First-principles data

compound; symmetry; theory; computed band gap, with any spin-orbit shift, less the depth of the self-trapped hole's level [eV]
orthorhombic CaO3Ti; Pnma, #62; derived from HSE06+D3, and from the study of self-trapping (r2SCAN, with the carrier's self-interaction removed), with any spin-orbit correction; 2.67